- hexagonal ordered SnS1.5Se0.5 (P-6m2), on the lattice of W2S3Se: PBE+D3(BJ) average distance from each atom to its closest neighbor 2.596 angstrom, average nearest-neighbor distance at the 6-coordinate Sn site 2.597 angstrom